First-principles data

When the (110) surface plane of Ba2HoTaO6 (Fm-3m, No. 225) (d_slab = 5.9 Å) is calculated with PET-OMat-S (machine-learned potential), the surface energy is 1.19 J/m2.